monoclinic HfO₂, Nb at the Hf position paired with Sc at the Hf position, charge -1, spin 1/2, about C1 symmetry, nucleus: Sc with 7 O at 2.06 to 2.31 Å, part of the defect, 3.85 Å from the atom with the most spin by r2SCAN on HSE06 geometries (remark: not checked against measurements) => e²qQ/h of ⁴⁵Sc -8.57 MHz